Meep, on r2SCAN gives ReOsAl in I4mm a dense-line contrast of the mask of 93.3 % and a reticle-induced offset in best focus between two pitches of 8.6 nm.
Meep, on r2SCAN+rVV10 gives Sb₅Se₈ in F4̄3m, no. 216 a dense-line contrast of the mask of 92.6 % and a reticle-induced offset in best focus between two pitches of 13.6 nm.
Meep, on r2SCAN gives Rh3AgIn4 in P4/mmm a dense-line contrast of the mask of 96.4 % and a reticle-induced offset in best focus between two pitches of 6.1 nm.
Meep, on r2SCAN gives Co3NiSi8 in Pm-3m a dense-line contrast of the mask of 94.2 % and a reticle-induced offset in best focus between two pitches of 5.2 nm.
Meep, on r2SCAN predicts that W₄FeB₄ in C2/m, no. 12 has a dense-line contrast of the mask of 95.6 % and a reticle-induced offset in best focus between two pitches of 5.4 nm.
Meep, on r2SCAN predicts that CuTa₄Se₈ in F4̄3m, no. 216 has a dense-line contrast of the mask of 95.5 % and a reticle-induced offset in best focus between two pitches of 5.3 nm.
Meep, on r2SCAN+rVV10 gives Re₂AgB₃ in P3̄m1, no. 164 a dense-line contrast of the mask of 96.3 % and a reticle-induced offset in best focus between two pitches of 5.8 nm.
Meep, on r2SCAN gives HfRhIr₂ in P4/mmm, no. 123 a dense-line contrast of the mask of 91.9 % and a reticle-induced offset in best focus between two pitches of 10.6 nm.
Meep, on r2SCAN gives Co3PtSi4 in R3 a dense-line contrast of the mask of 95.4 % and a reticle-induced offset in best focus between two pitches of 5.2 nm.
Meep, on r2SCAN predicts that PrIr2Si2 in P4/nmm has a dense-line contrast of the mask of 97.6 % and a reticle-induced offset in best focus between two pitches of 5.9 nm.
Meep, on r2SCAN predicts that orthorhombic Y₃Ge₅ has a dense-line contrast of the mask of 92.4 % and a reticle-induced offset in best focus between two pitches of 11.0 nm.
Meep, on r2SCAN+rVV10 gives Hg₃In₆P₅S₄ in I4̄m2, no. 119 a dense-line contrast of the mask of 93.9 % and a reticle-induced offset in best focus between two pitches of 7.5 nm.
Meep, on r2SCAN gives MnNi4Ga2Al in R-3m a dense-line contrast of the mask of 95.6 % and a reticle-induced offset in best focus between two pitches of 6.0 nm.
Meep, on r2SCAN gives BaOs₂Ir₂B₄ in P4̄, no. 81 a dense-line contrast of the mask of 96.9 % and a reticle-induced offset in best focus between two pitches of 6.0 nm.
Meep, on r2SCAN+rVV10 predicts that ThSnS in P4/nmm, no. 129 has a dense-line contrast of the mask of 95.1 % and a reticle-induced offset in best focus between two pitches of 6.3 nm.
Meep, on r2SCAN gives Re2IrAl3Ge2 in P4mm a dense-line contrast of the mask of 93.9 % and a reticle-induced offset in best focus between two pitches of 4.9 nm.
Meep, on r2SCAN+rVV10 gives Ga₅Se₈ in F4̄3m, no. 216 a dense-line contrast of the mask of 95.6 % and a reticle-induced offset in best focus between two pitches of 5.6 nm.
Meep, on r2SCAN predicts that TaWAs₂ in P6̄m2, no. 187 has a dense-line contrast of the mask of 94.2 % and a reticle-induced offset in best focus between two pitches of 4.8 nm.
Meep, on r2SCAN predicts that Ir₃Ge in I4/mcm, no. 140 has a dense-line contrast of the mask of 94.6 % and a reticle-induced offset in best focus between two pitches of 7.2 nm.
Meep, on r2SCAN predicts that Os2TaAl in Fm-3m has a dense-line contrast of the mask of 92.3 % and a reticle-induced offset in best focus between two pitches of 7.4 nm.
Meep, on r2SCAN gives WFe₂B₂ in P4₂/mnm, no. 136 a dense-line contrast of the mask of 95.2 % and a reticle-induced offset in best focus between two pitches of 6.2 nm.
Meep, on r2SCAN gives HfNb₂Bi in P4₂/mmc, no. 131 a dense-line contrast of the mask of 94.5 % and a reticle-induced offset in best focus between two pitches of 6.8 nm.
Meep, on r2SCAN predicts that Bi-II has a dense-line contrast of the mask of 93.7 % and a reticle-induced offset in best focus between two pitches of 14.8 nm.
Meep, on r2SCAN predicts that WNiB in Pnma, no. 62 has a dense-line contrast of the mask of 94.4 % and a reticle-induced offset in best focus between two pitches of 6.3 nm.